Calculated properties

Crystal, Symmetry, Case, Functional, Remark, Result
hexagonal boron nitride, "P6_3mc, no. 186", "B4 structure, fully relaxed (pure) shear in the (0001)[1-100] system", PBEsol, not checked against measurements; in r2SCAN an instability sets in before the peak; the crystal gives way abruptly, critical engineering shear strain at the stress peak 29.8 %
reaction Hf(CH3)2Cp2* + H* → Hf(CH3)2(Cp)* + CpH* on Hf/N-terminated HfN(100), -, -, RPBE//rev-vdW-DF2, "this method puts whole depositions too far uphill; an adsorbed state has a lower form, perhaps behind a barrier", reaction energy at infinite separation of the adsorbed species -0.11 eV
the reaction Si2Cl6* → 2 SiCl3* on Si-terminated IrSi(011) (axes b < a < c) precovered with 7.6 Si per nm², -, 1.57 nm² cell, RPBE//rev-vdW-DF2, "only an estimate, as no saddle converged; the reactant is unbound in this method, so this means little", reaction barrier measured from the adsorbed reactant 1.36 eV
"In_4 on W(110)-(2×1)-O (0.5 ML, threefold hollow sites)", -, "adsorption only, no surface reaction", r2SCAN+rVV10, "this method missed its lab check; the heaped form may be barely stable, or a saddle", energy change on going from the flat-lying to the heaped or upright form 0.62 eV
the aqueous cleavage of the In-O bond of In(OH)2(H2O)-OIn(OH)2(H2O) (a cluster model of In2O3) by acetic acid, -, "3 further explicit waters, etchant at 1 mol/L, a path on which the metal first binds the new group", LC-ωPBE-D3(BJ)/SMD//B3LYP-D4, "this method missed its lab check; includes the metal's uptake of water; the metal may hold too few waters; forms with a further bridge, which can be much lower, were left out", Gibbs free energy change from the separated reactants to the product complex at 25 °C -57.9 kJ mol⁻¹
cubic ruthenium monosilicide, "Pm-3m, no. 221", "(110)[001] shear with a fixed superimposed hydrostatic pressure of 8 GPa, other stresses relaxed to their hydrostatic values, stress and strain in excess of the hydrostatic preload", r2SCAN, past the first instability in r2SCAN, length of the most stretched Ru–Si bond at 14% shear strain 2.711 Å; length of the most stretched Ru–Si bond at 17.5% shear strain 2.777 Å; length of the most stretched Ru–Si bond at 21% shear strain 2.847 Å; length of the most stretched Ru–Si bond at 24.5% shear strain 2.919 Å; length of the most stretched Ru–Si bond at 28% shear strain 2.990 Å; length of the most stretched Ru–Si bond at 31.5% shear strain 3.062 Å
Sc in place of one Ni atom 0.1 Å below the Ni/Si-terminated NiSi(010) surface, -, "axes b < a < c, Sc relaxes off the site", rev-vdW-DF2, "metastable, as a structure with a displaced host atom lies lower", height h of Sc above the top atoms of the bare surface 0.68 Å; deviation of the scandium atom from the regular lattice position 1.05 Å; distance between Sc and the closest Si atom 2.63 Å; distance between Sc and the closest Ni atom 2.70 Å; net charge on scandium (Bader partitioning) 1.39 e; greatest distance moved by a host atom 0.25 Å
S substituting for Si at the coincidence interface of tetragonal MoSi2(110) with Ru(0001), -, "one solute atom per 1.24 nm², matched at 7:19 surface cells, rotated by 4.2°, Ru strained by 1.6% and 1.3%", r2SCAN, "not checked against measurements; an idealized interface, with no sites tried inside the Ru", energy change on moving the solute from a substitutional site in bulk MoSi2 to the most stable segregation site -1.21 eV
"hexagonal SiC (4H, P6₃mc) containing 3.8×10²⁰ Bi atoms/cm³ in place of 0.781% of the C atoms", -, "ordered array of neutral impurities on hexagonal (h) sites, 4 nearest-neighbor Si, pure host's r2SCAN lattice, local symmetry 3m, spin-orbit coupling neglected", TASK on r2SCAN geometries, "not checked against measurements; another form is close in energy, and other methods may prefer it; its carriers are neither clearly free nor bound", "calculated mean position of the lowest impurity band in the majority spin channel within the gap above E_VBM 0.20 eV; calculated low-energy edge of the first majority-channel impurity band in the forbidden gap, referenced to the valence band edge 0.09 eV; calculated top of the lowest impurity band in the majority-spin channel in the band gap, measured from the valence band maximum 0.65 eV; occupancy f of the lowest majority-spin impurity band (IB) in the gap 100 %; percentage of the lowest majority-spin impurity band in the gap residing on Bi 26 %; fraction on the neighbours of Bi of the lowest majority-spin impurity band in the gap 13 %"
low-density a-InGaZnO4 model with ρ = 4.75 g·cm⁻³, -, "O atom (neighbours Ga at 1.88 Å (which has 4 O), In at 2.10 Å (5 O), In at 2.14 Å (5 O); 3.61 Å from the defect) at an O vacancy holding one H (charge -1; as H on metal; the missing O was bonded to 2 In, 1 Ga and 1 Zn; nearest metals In at 1.7 Å, Ga at 2.0 Å, In at 2.4 Å, Zn at 2.7 Å and Zn at 3.4 Å)", r2SCAN, "such values missed their lab check; a learned potential made the glass; it may ionize in a larger cell; metals trap two of the electrons, and in HSE06 such forms are almost never as stable as charge +1", ¹⁷O C_Q 5.25 MHz; EFG asymmetry parameter η 0.64
"4H-SiC(0001), with one H on each top Si atom", -, "etch step (*C)3Si• + CH2F2(g) → (*C)3SiF + CH2F(g) (the dangling bond taking F from CH2F2), 0.98 nm² cell", r2SCAN+rVV10, on the hexagonally stacked one of this polytype's two terraces, "E_HOMO of the reacted slab (E_vac = 0, any gas product removed) -6.31 eV; slab LUMO energy vs. vacuum after reaction, with any gas-phase product removed -3.49 eV; outward dipole difference per cell, μ_final − μ_initial, between the surfaces after and before the step, with any gaseous product desorbed -0.10 e Å"
an N vacancy near the interface of Al2O3 on Al0.25Ga0.75N(0001), -, "0.9 Å into the Al0.25Ga0.75N from interface 2, the N face, (000-1), of Al0.25Ga0.75N against Al2O3, at a site bonded to 1 Al + 3 Ga", HSE06, one site in one model; one charge is only metastable; this method missed its lab check, "vertical trap level above EV of Al0.25Ga0.75N, charge state 0 → -1 4.51 eV; relaxation energy after the vertical transition from charge 0 to -1 0.46 eV; vertical trap level above EV of Al0.25Ga0.75N, charge state -1 → 0 3.30 eV; relaxation energy after the vertical transition from charge -1 to 0 0.75 eV; mass-weighted atomic displacement on charge capture or emission, ΔQ (0/-1) 2.5 amu^½ Å"
an As vacancy near the interface of Al2O3 on cation-terminated In0.5Ga0.5As(001), -, "7.9 Å into the In0.5Ga0.5As from interface 1, the upper cation-terminated (001) face of In0.5Ga0.5As against Al2O3, at a site bonded to 2 Ga + 2 In", HISS, one site in one model; one charge is only metastable; the same calculation in HSE06 missed its lab check, defect transition level (+1/0) above EV of In0.5Ga0.5As 0.97 eV
substitutional W on the Al sublattice at the L12 Al3Sc Σ11[1-10](113) STGB, -, solute concentration at the boundary of 1 atom/1.11 nm², r2SCAN, not checked against measurements, "Rice-Wang strengthening energy per solute atom (positive = strengthening, negative = embrittling), solute left at its as-cleaved site 0.85 eV; ΔW_sep per unit area, no solute redistribution after cleavage 0.12 J/m2; surface segregation energy from a substitutional site in bulk Al3Sc, solute left at its as-cleaved site (negative if bound) 0.68 eV"
TS4 of Si-N bond breaking in Si(CH3)(NH2)2-NHSiH3 (SiCN cluster model) by the H2F3⁻ anion in water, -, "3 further explicit waters, etchant at 1 mol/L, associative path; at this point: H transfer", ωB97M-V/SMD//B3LYP-D4, -, Si–N(leaving group) Wiberg bond index 0.50; intrinsic atomic orbital partial charge on the central silicon atom 1.73 e; q_IAO(leaving N) -1.02 e
tetragonal (P42/nmc) Hf0.75Zr0.25O2 with Al on 6.25% of the cation sites and compensating vacancies on 1.56% of the O sites, -, "stress-free, one quasi-random Hf23Zr7Al2O63 cell", r2SCAN+rVV10, "not checked against measurements; the tetragonal cell is distorted, and is tetragonal only on average", shortest lattice parameter of the pseudocubic cell 5.051 Å; middle pseudocubic lattice parameter 5.055 Å; longest cell edge in the pseudocubic setting 5.170 Å
theta-alumina, "C2/m, no. 12", "platinum at an interstitial site, at the lowest point of the migration energy curve", PBEsol, a rival form or path lies close; not checked against measurements, "relaxation volume of the defect with charge +2, electron chemical potential at the VBM 23.4 Å^3; relaxation volume ΔV_rel of the +2 charge state, Fermi energy at the conduction band edge 37.8 Å^3"
clean GaN(10-10) surface, -, "ordered monolayer of the sulfonic acid C6H6O3S (R-SO3H → RSO3* + H*, R = phenyl, H* on a surface anion), coverage 2.43 molecules nm⁻², 2 per surface cell", r2SCAN+rVV10 on rev-vdW-DF2 geometries, not checked against measurements, SAM formation energy per molecule vs the unfunctionalized surface and gas-phase precursor (negative if exothermic) -4.36 eV
monoclinic zirconia, "P2_1/c, no. 14", "nitrogen substituting for oxygen complexed with strontium substituting for zirconium, net charge +3, at the O lattice position having 3 Zr atoms 2.05 to 2.16 Å away", r2SCAN, "such values missed their lab check, which had only other elements", "initial-state Zr 3d BE shift vs. pristine bulk (one atom, 2.7 Å from defect center) 0.70 eV; initial-state Zr 3d BE shift vs. pristine bulk (one atom, 3.6 Å from defect center) 0.65 eV; initial-state Zr 3d BE shift vs. pristine bulk (one atom, 3.7 Å from defect center) 0.55 eV"
"Si(C6H5)(OH)2-OSiH3 + HF + H3O⁺ Si-O bond-cleavage step in water, on a cluster model of a low-κ film or silane monolayer", -, "3 additional explicit water molecules, 1 M preassociated etchant, alternative associative pathway, not the lowest path found", ωB97M-V/C-PCM//B3LYP-D4, this method missed its lab check, Gibbs free energy of activation ΔG‡ at 25 °C for the greatest climb from the reactants or any previously reached minimum 73.2 kJ mol⁻¹
polar orthorhombic (Pca21) Hf0.5Zr0.5O2, -, "+3% biaxially strained (011) film, disorder represented by a single Hf16Zr16O64 SQS, concerted polarization flip, polar and spacer layers exchanging roles", LDA, the same calculation in r2SCAN+rVV10 missed its lab check; real films switch at far lower fields, "forward-switching intrinsic Ec, from the steepest gradient of the energy–polarization path 14.2 MV/cm; ideal coercive field from the steepest point of the switching energy profile, backward 11.5 MV/cm"
gas-phase dissociative ionization e⁻ + TeH(NMe2) → TeH + NMe2⁺ (rearranged) + 2 e⁻, -, -, PBE0-D3(BJ)//ωB97X-D3(BJ), not checked against measurements, 0 K thermochemical limit for the reaction 7.47 eV
reaction of Hf(NH2)F3 with NH3 to form Hf(NH2)2F2 and HF in the gas phase, -, -, collision-limit rate theory on PW6B95-D3(BJ)//ωB97X-D3(BJ), "the same calculation in ωB97M-V missed its lab check on rates; no saddle was found, and the real rate may be far lower", base-10 logarithm of an upper limit to the limiting high-pressure rate constant k∞ in cm³ molecule⁻¹ s⁻¹ at 100 °C -25.2; base-10 logarithm of an upper limit to the limiting high-pressure rate constant k∞ in cm³ molecule⁻¹ s⁻¹ at 200 °C -21.8; base-10 logarithm of an upper limit to the limiting high-pressure rate constant k∞ in cm³ molecule⁻¹ s⁻¹ at 300 °C -19.5; base-10 logarithm of an upper limit to the limiting high-pressure rate constant k∞ in cm³ molecule⁻¹ s⁻¹ at 400 °C -17.9
cubic cobalt aluminide, "Pm-3m, no. 221", "helium at an interstitial site, most favorable position, He 2-fold coordinated by Co", r2SCAN, "run without spin, though r2SCAN would give the crystal moments", "He LVM energy (lowest of 3 modes, fixed host) 60 meV; second-lowest of the three local vibrational mode energies of He (host atoms fixed) 60 meV; energy of the highest of the three local vibrational modes of He in a frozen host lattice 79 meV"